First-principles data

- Nb3Rh [Fm-3m], (110)-oriented surface, t_film = 4.5 Å: BEEF-vdW (remark: doubtful: it includes the strain energy of another functional's geometry) surface energy 2.2 J/m2
- alpha-gadolinium sesquisulfide, (001)-oriented surface, t_film = 22.6 Å: HSE06 (remark: doubtful: it includes the strain energy of another functional's geometry) surface energy 1.1 J/m2
- KTlS [P21/m], (100)-oriented surface, t_film = 16.7 Å: r2SCAN+SOC surface energy 0.2 J/m2
- PdNi2 [P-3m1], (0001)-oriented surface, t_film = 12.4 Å: r2SCAN+rVV10 (remark: doubtful: it includes the strain energy of another functional's geometry) surface energy 1.6 J/m2
- Co3Ag2Al [C2/m], (100)-oriented surface, t_film = 16.2 Å: WC (remark: doubtful: it includes the strain energy of another functional's geometry) surface energy 2.0 J/m2
- TaNiGa [P-6m2], (11-20)-oriented surface, t_film = 10.3 Å: PBEsol surface energy 2.3 J/m2
- La2Ir2Pt2P3 [I-4m2], (100)-oriented surface, t_film = 8.2 Å: HSE06 (remark: doubtful: it includes the strain energy of another functional's geometry) surface energy 1.6 J/m2
- Ti2Te3 [C2/m], (010)-oriented surface, t_film = 7.5 Å: HSE12s (remark: doubtful: it includes the strain energy of another functional's geometry) surface energy 0.6 J/m2
- Zr2AlN [R-3m], (11-20)-oriented surface, t_film = 8.0 Å: HSE06 (remark: doubtful: it includes the strain energy of another functional's geometry) surface energy 2.0 J/m2
- Mg5Sb [Cmmm], (100)-oriented surface, t_film = 11.1 Å: LDA (remark: doubtful: it includes the strain energy of another functional's geometry) surface energy 0.8 J/m2
- Hf2Ti2N3 [C2/m], (001) surface, 15.2 Å film: PBEsol surface energy 2.3 J/m2
- ZrPdSi [P-62m], (10-10)-oriented surface, t_film = 11.4 Å: PET-OMat-S (machine-learned potential) surface energy 2.0 J/m2
- Co2Ni3Cu [P-3m1], (0001) surface, 6.1 Å film: PBEsol surface energy 2.1 J/m2
- Ca5S4Se [C2/m], (110)-oriented surface, t_film = 7.6 Å: r²SCAN surface energy 1.1 J/m2
- Fe8Ga [I4/mmm], (110)-oriented surface, t_film = 6.0 Å: PBEsol surface energy 3.1 J/m2
- MgYPd [Pnma], (001) surface, 4.3 Å film: PBEsol surface energy 1.1 J/m2
- RuNi2Cu2 [R-3m], (11-20) surface, 5.1 Å film: PET-OMat-S (machine-learned potential) surface energy 2.1 J/m2
- CaHfN2 [R-3m], (10-10) surface, 9.4 Å film: PBEsol surface energy 3.2 J/m2
- FeAl6Si2 [P-62m], (10-10)-oriented surface, t_film = 11.5 Å: r²SCAN surface energy 0.8 J/m2
- MgScZr2 [P4mm], (110) surface, 8.9 Å film: r²SCAN surface energy 1.4 J/m2
- InGa5N6 [C2], (100) surface, 9.7 Å film: PBEsol surface energy 1.8 J/m2
- rutile iridium dioxide, (101)-oriented surface, t_film = 7.7 Å: PBEsol surface energy 1.9 J/m2
- Mg2Au4AgAl [R-3m], (11-20) surface, 4.5 Å film: HSE06 (remark: doubtful: it includes the strain energy of another functional's geometry) surface energy 0.9 J/m2
- La2ScTe2S2 [I4/mmm], (100)-oriented surface, t_film = 9.5 Å: r²SCAN surface energy 0.5 J/m2